First-principles data

| Compound | Symmetry | System | Theory | Bulk modulus K [GPa] | measured |
|---|---|---|---|---|---|
| FeNi15Cu4 | P4/n | - | DFT-r2SCAN | 203 | - |
| Sc4Zr9S24 | C2/m | - | r2SCAN+rVV10 | 40 | - |
| tetragonal Pt4Cu4Al | I4/mmm, no. 139 | - | DFT-r2SCAN | 203 | - |
| monoclinic CoRhGeO5 | P21/c, no. 14 | no spin | DFT-r2SCAN | 240 | - |
| orthorhombic Li2GeSe3 | Cmc21, no. 36 | - | r2SCAN+rVV10 | 32 | - |
| monoclinic CsRbCa2HfNb2O10 | P21/c, no. 14 | - | DFT-r2SCAN | 68 | - |
| Hf3TaC4 | Pm-3m | - | DFT-r2SCAN | 269 | - |
| ZrAs2 | I4/mcm | - | DFT-r2SCAN | 116 | - |
| orthorhombic DyRuSi | Pnma, no. 62 | - | DFT-r2SCAN | 141 | - |
| tetragonal NaGaSe2 | I-42d, no. 122 | - | DFT-r2SCAN | 31 | - |
| orthorhombic Zr8Ga3Ge11BiTe | Amm2, no. 38 | - | DFT-r2SCAN | 107 | - |
| rhombohedral MgGa2Te4 | R-3m, no. 166 | - | r2SCAN+rVV10 | 30 | - |
| tetragonal V2RuPd | P4/nmm, no. 129 | - | DFT-r2SCAN | 204 | - |
| tetragonal Nd4Cu3Sb8 | P-42m, no. 111 | - | DFT-r2SCAN | 71 | - |
| trigonal Y3RhSb3 | P3m1, no. 156 | - | DFT-PBEsol | 77 | - |
| monoclinic BiPdO2 | P21/m, no. 11 | - | DFT-r2SCAN | 58 | - |
| rhombohedral Pb3CdRu4O14 | R-3m, no. 166 | - | DFT-r2SCAN | 154 | - |
| tetragonal BaSrCaH4Br2 | P4/nmm, no. 129 | - | DFT-r2SCAN | 34 | - |
| Ta12W4InSe7 | P4mm | - | r2SCAN+rVV10 | 110 | - |
| tetragonal Cs4HgBr3 | P4/mmm, no. 123 | - | r2SCAN+rVV10 | 15 | - |
| monoclinic MnAl2 | C2/c, no. 15 | - | DFT-r2SCAN | 96 | - |
| tetragonal GaN | P42/mnm, no. 136 | - | DFT-r2SCAN | 185 | GaN (P63mc): bulk modulus = 200 GPa (recommended rounded value) |
| ZrSe | I41md | - | r2SCAN+rVV10 | 130 | - |
| cubic Ti5Os8Sn3 | Pm-3m, no. 221 | - | r2SCAN+rVV10 | 263 | - |